formula  case  theory  remark  mean optical permittivity
charge-compensated Y-doped tetragonal Hf₀.₅Zr₀.₅O₂ (P42/nmc) with Y on 12.5% of cation sites and vacancies on 3.12% of O sites  in-plane lattice fixed to the polar phase's (001) plane at +2% biaxial strain, most stable orientation of this phase, one Hf₁₄Zr₁₄Y₄O₆₂ special quasirandom structure  r2SCAN+rVV10  not checked against measurements; the tetragonal cell is distorted, and is tetragonal only on average  4.70
tetragonal Hf₀.₅Zr₀.₅O₂:Si (P42/nmc, Si at 6.25% of cations)  in-plane lattice fixed to the polar phase's (001) plane at -1% biaxial strain, most stable orientation of this phase, one Hf₁₅Zr₁₅Si₂O₆₄ special quasirandom structure  DFT-PBEsol  not checked against measurements; the tetragonal cell is distorted, and is tetragonal only on average  5.20
monoclinic (P21/c) Hf0.5Zr0.5O2 with Al on 12.5% of the cation sites and Nb on 12.5% of the cation sites  stress-free, one quasi-random Hf12Zr12Al4Nb4O64 cell  DFT-HSE06  not checked against measurements  4.43
monoclinic (P21/c) HfO₂ with La on 3.12% of cation sites and F on 1.56% of anion sites  σ = 0, single SQS configuration, Hf₃₁LaO₆₃F  DFT-r2SCAN  not checked against measurements  4.52